NbI₃ (niobium triiodide) (space group Pmmn)
functional: r2SCAN+D4
remark: the crystal is unstable
energy to give off solid I: 0.21 eV per I atom

Hg₂SiO₄ (space group P4₂/n)
functional: hybrid DFT (HSE06)
net magnetic moment: 0.0 μB per atom

BaLa2O4 (space group R-3m)
functional: r2SCAN+rVV10
density: 6.45 g/cm³
cohesive energy: 6.63 eV/atom

GaAl₂BO₆ (space group Pmn2₁)
functional: DFT (r2SCAN)
shear modulus: 95 GPa
Young's modulus: 243 GPa

Lu₂Ni₃Si₅ (space group Ibam)
functional: DFT (PBE)
net magnetic moment: 0.0 μB per atom

Ba₃P₁₄ (space group P3)
functional: r2SCAN+rVV10
calculated band gap: 1.3 eV

MnCoRuSi (space group F4̄3m)
functional: DFT (r2SCAN)
density: 8.46 g/cm³
energy above competing phases: 67 meV/atom
cohesive energy: 5.19 eV/atom
states at Fermi level: 0.40 per eV per atom

TlCdO₂Cl (space group C2/m)
functional: hybrid DFT (HSE06)
volume: 18 Å³ per atom

Li3MnSnP3 (space group Pmmn)
functional: DFT (r2SCAN)
lead of parallel spins over the best other order: -555 meV per magnetic atom

Ag₃Mn₂F₇ (space group Amm2)
functional: r2SCAN+U
calculated least direct gap: 1.13 eV

CaTcO3 (space group Pnma)
functional: hybrid DFT (HSE06)
net magnetic moment: 0.0 μB per atom

LiYSiSe₄ (space group P2₁)
functional: the Bethe-Salpeter equation (on r2SCAN's bands)
binding energy of the lowest singlet exciton by the Bethe-Salpeter equation: 0.400 eV
separation of the lowest singlet from the first that isn't dark: 70 meV
height of the lowest singlet exciton above the lowest triplet: 27.9 meV